Computed values

| Crystal | Case | Method | Remark | Result |
|---|---|---|---|---|
| [Zr(C2H4NO2)(OH)3(H2O)] in water | distorted octahedral, singlet, ligand bound by 1 amine N and 1 carboxyl O; ligand, in any protonation state: glycinate | B3LYP-D4/C-PCM with no outer waters | - | O-H bond length of the most positive H 0.971 Å; zero-point energy 339.9 kJ/mol; coordination number of Zr 6 |
| Cl on O's site in amorphous In-Ga oxide (In:Ga = 2:1) | at an O site originally bonded to Ga at 1.87 Å, Ga at 1.89 Å, In at 2.41 Å, In at 2.47 Å | HISS | a learned potential made the glass; not checked against measurements; one site in one model | reaction energy of filling the O vacancy (negative if favourable) (from ½Cl2, charge 0 when empty and +1 when filled, Fermi level at the conduction band minimum) -2.01 eV; reaction energy of filling the O vacancy (negative if favourable) (from ½Cl2, charge +2 when empty and +1 when filled, Fermi level at the conduction band minimum) -2.16 eV |
| (0001) face of beta-Si3N4 bearing 6.0 NH2 and 6.0 NH species per square nanometre | N atom (in CH5GaN; bonded to 2 H and Ga; accepting 2 H bonds from N, donating an H bond to N) of the adsorbed product of the step N-GaMe2* + NH3 → N-GaMe(NH2)* + CH4 (earlier: GaMe3 binds at N-H and loses Me as CH4), coverage = 0.67/nm2 | PBEsol ΔSCF on r²SCAN+rVV10 geometries | its lab check passed, but had no case like this; the product may have lower forms | core-level N 1s binding energy (from the vacuum level of the adsorbate-free surface, calibrated to one measured line) 401.33 eV; core-level N 1s binding-energy shift (relative to the substrate's own line) 0.78 eV |
| OH- and H-passivated Si(100)-2×1 (one of each per dimer, OH lining one side of the row and H the other) | surface O atom (bonded to H and Si, and to In of the adsorbate; donating an H bond to O; level with the adsorbate-free surface's top heavy atom) beside intact adsorbed InMe3, coverage = 0.85/nm2 | PBEsol ΔSCF on r²SCAN+rVV10 geometries | its lab check passed, but had no case like this | core-level O 1s binding energy (from the vacuum level of the adsorbate-free surface, calibrated to one measured line) 536.76 eV |
| hydroxylated α-Al2O3(0001) termination with 15.3 μ-OH/nm² | surface Al atom (bonded to 5 O; 1.4 Å below the adsorbate-free surface's top heavy atom) beside intact adsorbed MoF6, coverage = 0.73/nm2 | r²SCAN on r²SCAN+rVV10 geometries | a bond of the surface opens | Bader charge of Al (ground state) 2.50 e; Bader charge of Al (with the core hole, counting its charge) 2.96 e |
| gaseous GaMe(NCO)⁺ | singlet, cation of: (isocyanato)(methyl)gallium | ωB97X-D3(BJ) | - | zero-point energy 1.359 eV; highest harmonic wavenumber 3186 cm-1 |
| MgO | C at an interstitial site | HSE06 | this charge state isn't settled | distance from the C atom to its nearest neighbour, O (charge +4) 1.40 Å; distance from the C atom to its nearest neighbour, O (charge +1) 1.20 Å; distance from the C atom to its nearest neighbour, O (charge 0) 1.29 Å; distance from the C atom to its nearest neighbour, O (charge -1) 1.39 Å; distance from the C atom to its nearest neighbour, O (charge -2) 1.51 Å |
| the gas-phase ion-pair formation e⁻ + Co(CO)2(NO)(CNMe) → Co(CO)2(NO)⁺ + CNMe⁻ (as loosely held pieces) + e⁻ | CNMe: methyl isocyanide | B2GP-PLYP-D3(BJ)//ωB97X-D3(BJ) | not checked against measurements | thermochemical threshold energy at 0 K 9.28 eV |
| HfO2/SiO2/Si(001) | interstitial H (charge -1; 2.2 Å into the amorphous SiO2 from the Si/SiO2 interface at the channel's upper face; nearest its centre are H at 0.0 Å, Si at 1.5 Å and O at 2.5 Å) in a stack | PBEsol on HSE06 geometries | atoms' shifts narrowly missed their lab check; one small model of the interface; includes a wider rearrangement of the stack | initial-state O 1s binding-energy shift caused by the defect (one atom 4.0 Å from the defect's centre) -0.10 eV |
| gaseous In(OH2)⁻ | triplet, in loosely held pieces, anion of: aquaindium | PBE0-D3(BJ)//ωB97X-D3(BJ) | the singlet is spin-contaminated, so the true gap is probably about twice this | electronic energy of the singlet relative to the triplet 0.15 eV |
| ClF3 on an initially clean (100) surface of TiN | coverage 0.86 per nm², reacted: split into Cl (on Ti) and 3 × F (on Ti), 3 Cl-F bonds opened | r²SCAN+rVV10 | - | shortest bond from adsorbate Cl to surface Ti 2.29 Å; shortest bond from adsorbate F to surface Ti 1.79 Å |
| dissociation of gas-phase GaCl3(NH3) on electron capture into neutral Cl and a loose fragment complex of overall formula GaCl2(NH3)⁻ | - | ωB97M-V//ωB97X-D3(BJ) | not checked against measurements | thermochemical threshold energy at 0 K 2.01 eV |